## BeZn8As6 (No. 4)
DFT (r2SCAN) results
crystal density: 5.80 g/cc
ΔE vs. competing phases: 24 meV/atom
cohesive energy per atom: 2.38 eV/atom

## AuScS2 (No. 166)
DFT (r2SCAN) results
volume per atom: 22.8 Å³ per atom

## Mg3ZnO2(NO3)(OH)3 (No. 4)
hybrid DFT (HSE06) results
calculated minimum direct energy gap: 3.74 eV

## WRe4Al4 (No. 139)
DFT (r2SCAN) results
crystal density: 13.29 g/cc
ΔE vs. competing phases: 3 meV/atom
cohesive energy per atom: 6.16 eV/atom
DOS at the Fermi level: 0.26 per eV per atom

## Nb9AuIn (No. 107)
DFT (r2SCAN) results
compression modulus: 161 GPa

## InAl2Sb3 (Cc)
r²SCAN+rVV10 results
ΔEf: -0.23 eV/atom

## Zr4MoTc7 (P-3m1)
DFT-PBEsol results
magnetic moment per atom: 0.00 μ_B/atom

## AlB2-type VB2 (P6/mmm)
r²SCAN+rVV10 results
ΔEf: -0.79 eV/atom
experimental value: formation enthalpy -203.9 kJ/mol (hexagonal)

## CsNa2Sn3Sb3 (No. 156)
r²SCAN+rVV10 results
ΔEf: -0.35 eV/atom

## K2NiF6 (P-3m1), temperature: 300
DFT (r2SCAN) results
max. principal κL (300 K, BTE, r2SCAN): 1.01 W/(m K)
lattice contribution to the thermal conductivity at 300 K (directional average, single isotope per element, r2SCAN + BTE): 0.93 W/(m K)
relative weight of four-phonon processes in the scattering of heat-conducting phonons at 300 K (r2SCAN Boltzmann transport): 21.0 %
phonon mean free path at 50% cumulative lattice thermal conductivity at 300 K (BTE, r2SCAN): 6.8 nm
lattice thermal conductivity along the a axis at 300 K from the Boltzmann transport equation with r2SCAN: 1.01 W/(m K)
component of the lattice thermal conductivity tensor along b at 300 K (DFT-r2SCAN, BTE): 1.01 W/(m K)

## Ni2Si3 (No. 194)
DFT (r2SCAN) results
shear modulus μ: 71 GPa
E-modulus: 187 GPa

## Bi2GaAsTe6 (No. 146), temperature: 900, bands: hse06, carriers: holes, doping: 19
r²SCAN's bands fitted to HSE06's (with spin-orbit coupling) results
HSE06+SOC band gap of the bands used: 0.24 eV

## GaAlB2O6 (No. 14)
DFT (r2SCAN) results
crystal density: 4.42 g/cc
cohesive energy per atom: 6.17 eV/atom

## LiPdH3 (No. 167), spin-orbit: if heavy
anisotropic Eliashberg theory in r²SCAN results
anisotropic Eliashberg Tc with the r2SCAN functional (incl. SOC correction, if any): 4.9 K

## Hf5Zr3Ti (No. 189)
DFT (r2SCAN) results
compression modulus: 108 GPa

## Li2PdH2 (No. 139)
DFT (r2SCAN) results
volume per atom: 9.8 Å³ per atom

## Ir6Zn2B (No. 225), spin-orbit: if heavy
Eliashberg theory (on r²SCAN's linear response, with PBEsol's spin-orbit correction) results
isotropic Migdal–Eliashberg critical temperature: 6.1 K
anisotropic Eliashberg Tc with the r2SCAN functional (incl. SOC correction, if any): 6.4 K
electron-phonon coupling strength: 0.83
α²F-weighted log-average phonon energy from r2SCAN, including any correction for SOC: 13.0 meV
electronic heat capacity coefficient calculated with r2SCAN, after any correction for spin-orbit interaction: 35.02 mJ/(mol K²)
r2SCAN London penetration depth λL in the clean limit, including any SOC correction: 76 nm

## Pt5AlI2 (No. 139)
r²SCAN+D4 results
volume per atom: 20.2 Å³ per atom

## CoN (No. 216)
DFT (r2SCAN) results
TD-DFT reflectivity R at λ = 58.4 nm: 18.2 %
TD-DFT reflectivity R at λ = 30.4 nm: 1.69 %
1/α at 58.4 nm (TDDFT): 5.9 nm
1/α at 30.4 nm (TDDFT): 16.3 nm

## Ca4CoHf5Ti5TaO28 (P1)
G0W0 with the Bethe-Salpeter equation (from r²SCAN) results
calculated optical gap E_opt from G_0W_0 plus the Bethe-Salpeter equation: 1.44 eV
lowest direct exciton energy (G0W0+BSE): 1.47 eV
calculated excitonic binding energy entering the optical bandgap: 1.94 eV

## Sr3SnI2 (No. 12), temperature: 900, bands: hse06, carriers: electrons, doping: 19
AMSET without the carriers' screening of phonons (r²SCAN's bands fitted to HSE06's, with spin-orbit coupling) results
Seebeck coefficient calculated with AMSET at 900 K and an electron concentration of 10¹⁹ cm⁻³: -422 μV/K
AMSET-calculated power factor (PF) at 900 K, maximised over electron concentration: 14.7 μW/(cm K²)
peak n-type thermoelectric power factor S²σ at 900 K along the most favorable axis, from AMSET: 16.1 μW/(cm K²)
best-to-worst-axis S²σ ratio at 900 K from AMSET, at the electron concentration that maximizes the best-axis S²σ: 1.2
maximum n-type thermoelectric figure of merit at 900 K for an assumed κL: 0.85

## Si3H4 (No. 11)
hybrid DFT (HSE06) results
calculated bandgap energy: 3.17 eV

## Sr3Ca2Ge2N6 (C2/m)
DFT (r2SCAN) results
ΔEf: -0.88 eV/atom

## ScSiSe3 (No. 148), temperature: 300, bands: hse06, carriers: electrons, doping: 19
r²SCAN's bands fitted to HSE06's (with spin-orbit coupling) results
HSE06+SOC band gap of the bands used: 2.02 eV

## Zr2Zn (I4/mmm)
DFT-PBEsol results
magnetic moment per atom: 0.00 μ_B/atom

## AgNbO3 (No. 161)
DFT (r2SCAN) results
ε∞: 6.06
lowest zone-center optical phonon frequency: 69 cm^-1
wavenumber of the highest vibrational mode at the Brillouin zone center with TO–LO splitting: 889 cm^-1

## CoCr(BO3)2 (No. 13), (100) slab
r²SCAN+U results
surface energy γ: 1.15 J/m2

## AgScTe2 (No. 156)
r²SCAN+rVV10 results
shear modulus μ: 14 GPa
E-modulus: 38 GPa

## MoO3 (No. 7)
r²SCAN+U, at 0 K, by one route results
Psp: 61.9 μC/cm²

## CsMgAlP2 (No. 66)
hybrid DFT (HSE06) results
magnetic moment per atom: 0.00 μ_B/atom

## YCrO4 (No. 88)
hybrid DFT (HSE06) results
calculated minimum direct energy gap: 1.91 eV

## LiGaGe2N4 (I-42m), temperature: 300
Boltzmann equation in PET-MAD, on a structure that the potential relaxed and DFT didn't results
MLIP-BTE fraction of phonon thermal conductivity arising from intermode tunneling at 300 K: 0.41 %
relative contribution of four-phonon processes to the scattering of heat-carrying modes at 300 K, from the Boltzmann transport equation with a machine-learned potential: 1.7 %
phonon mean free path at 50% cumulative lattice thermal conductivity at 300 K (BTE, machine-learning potential): 194.6 nm
a-axis lattice thermal conductivity at 300 K (BTE, machine-learned potential): 74.41 W/(m K)
MLIP-BTE κl ∥ b at 300 K: 74.41 W/(m K)
lattice thermal conductivity κL in the c direction at 300 K from the phonon BTE with a machine learning interatomic potential: 69.38 W/(m K)